Calculated properties

## tetragonal Pt$_{12}$Rh$_{3}$Cr (space group P4/mmm)
r²SCAN results
formation energy: -0.1 eV/atom

## orthorhombic ZnLiNa$_{2}$Cl$_{5}$ (space group Cmc2$_{1}$)
r²SCAN results
Zn 3d orbital occupancy per atom: 10
Zn 3d-band center vs. VBM (occupied states): -5.18 eV
Cl 3p orbital occupancy per atom: 5.7
Cl 3p-band center vs. VBM (occupied states): -1.27 eV

## orthorhombic Pt$_{4}$Sr$_{3}$As$_{4}$ (space group Pmmm)
r²SCAN results
R at λ = 450 nm: 36 %
R at λ = 550 nm: 39 %
R at λ = 633 nm: 43 %
R at λ = 650 nm: 44 %

## tetragonal Co$_{4}$LaBaP$_{4}$ (space group P4/mmm)
r²SCAN results
Neel temperature: 188 K
T$_{MF}$: 244 K
Weiss temperature: 242 K
magnon bandwidth W: 242 meV